First-principles data

HSE06 run on Be6Al6C3Se5S4 (P2, #3) finished: calculated Eg (direct) = 2.62 eV
r2SCANh run on Ta2V4O9 (P3c1) finished: calculated Eg (direct) = 1.92 eV, calculated Eg^SOC = 1.55 eV, mass density = 7.15 g/cc, decomposition energy (negative if stable) = 6 meV atom⁻¹